DFT results

Formula & Space group & System & Theory & Result \\
\hline
TiTa$_{3}$C$_{4}$ & #221 & dilute Zn impurity & DFT (r2SCAN) & solution energy of Zn on the Ti site 2.44 eV; heat of solution of zinc on the titanium sublattice at the solubility limit 2.44 eV; Zn_Ti defect relaxation volume ΔV$_{rel}$ 1.2 Å3 \\
Zn$_{2}$GeSiP$_{4}$ & #82 & - & hybrid DFT (HSE06) & calculated electronic band gap 1.9 eV \\